We ran r²SCAN on trigonal ZnHfN (P3m1, no. 156) and found that its magnetic moment is 0.00 Bohr magnetons per atom.
When GeNbO4 (Cc) is calculated with r²SCAN, the magnetic moment is 0.00 Bohr magnetons per atom.
When rhombohedral BiAtO2 (R-3m, no. 166) is calculated with r²SCAN, the magnetic moment is 0.00 Bohr magnetons per atom.
We ran r²SCAN on CoZn2Si (P1) (remark: the magnetic order is undecided) and found that its magnetic moment is 0.02 Bohr magnetons per atom.
We ran r²SCAN+U on monoclinic NiIn2SnO6 (P2_1/c, no. 14) and found that its magnetic moment is 0.00 Bohr magnetons per atom.
When Cr2Ga3Si (C2) is calculated with r²SCAN, the magnetic moment is 0.01 Bohr magnetons per atom.
When Ti5Co8Ir2In5 (I4/m) is calculated with r²SCAN, the magnetic moment is 0.00 Bohr magnetons per atom.
We ran r²SCAN+rVV10 on monoclinic AgAsSe3 (P2_1, no. 4) and found that its magnetic moment is 0.00 Bohr magnetons per atom.
We ran r²SCAN+rVV10 on orthorhombic FeRuP3 (Pmn2_1, no. 31) and found that its magnetic moment is 0.00 Bohr magnetons per atom.
We ran r²SCAN on rhombohedral Co2RhSi (R-3m, no. 166) (remark: the magnetic order is undecided) and found that its magnetic moment is 0.00 Bohr magnetons per atom.
We ran r²SCAN on rhombohedral BeCoS2 (R3m, no. 160) and found that its magnetic moment is 0.00 Bohr magnetons per atom.
When ZrO2 (Pbcn) is calculated with r²SCAN+U, the magnetic moment is 0.00 Bohr magnetons per atom.
We ran r²SCAN+rVV10 on La2Mo2Te5 (Pmma) and found that its magnetic moment is 0.00 Bohr magnetons per atom.
We ran r²SCAN+rVV10 on orthorhombic TlAgHgTe2 (Pmc2_1, no. 26) and found that its magnetic moment is 0.00 Bohr magnetons per atom.
When monoclinic Sr2ZnCoO4 (P2_1/c, no. 14) is calculated with r²SCAN+U, the magnetic moment is 0.00 Bohr magnetons per atom.
We ran r²SCAN on Ni9Ge (P4/mmm) (remark: the magnetic order is undecided) and found that its magnetic moment is 0.47 Bohr magnetons per atom.
We ran r²SCAN+rVV10 on monoclinic ordered ReBr0.5Cl3.5 (P2/c, no. 13) and found that its magnetic moment is 0.00 Bohr magnetons per atom.
When trigonal ordered Hg0.6Cd0.4Te (P3m1, no. 156) is calculated with r²SCAN+rVV10, the magnetic moment is 0.00 Bohr magnetons per atom.
We ran r²SCAN+rVV10 on triclinic Ag2TaNbTe5 (P-1, no. 2) and found that its magnetic moment is 0.00 Bohr magnetons per atom.
When orthorhombic La2Yb2Te5 (Pmc2_1, no. 26) is calculated with r²SCAN+rVV10 (remark: the magnetic order is undecided), the magnetic moment is 0.01 Bohr magnetons per atom.
When monoclinic NiFeAl2S5 (Cm, no. 8) is calculated with r²SCAN+rVV10 (remark: the magnetic order is undecided), the magnetic moment is 0.11 Bohr magnetons per atom.
We ran PBEsol on NbO2 (P-4) and found that its magnetic moment is 0.00 Bohr magnetons per atom.
When Ga2SnVO4 (P2/c) is calculated with r²SCAN+U+rVV10 (remark: the magnetic order is undecided), the magnetic moment is 0.00 Bohr magnetons per atom.
When monoclinic SrN2 (C2/c, no. 15) is calculated with r²SCAN, the magnetic moment is 0.00 Bohr magnetons per atom.
When ScTaO3S (Cm) is calculated with r²SCAN+rVV10, the magnetic moment is 0.00 Bohr magnetons per atom.
We ran r²SCAN on orthorhombic Mo2Mn4Al3C3 (Cmcm, no. 63) and found that its magnetic moment is 0.00 Bohr magnetons per atom.
When GeSbAsSe5 (P21) is calculated with r²SCAN+rVV10, the magnetic moment is 0.00 Bohr magnetons per atom.
We ran r²SCAN+rVV10 on GaGeF7 (C2221) and found that its magnetic moment is 0.00 Bohr magnetons per atom.
We ran r²SCAN+rVV10 on triclinic Ag2BiGeO5 (P-1, no. 2) and found that its magnetic moment is 0.11 Bohr magnetons per atom.
When SrScZrN3 (Pmmn) is calculated with r²SCAN, the magnetic moment is 0.00 Bohr magnetons per atom.
When WSi (P4/nmm) is calculated with r²SCAN, the magnetic moment is 0.00 Bohr magnetons per atom.
We ran r²SCAN on tetragonal KFe4O8 (I4/m, no. 87) and found that its magnetic moment is 0.09 Bohr magnetons per atom.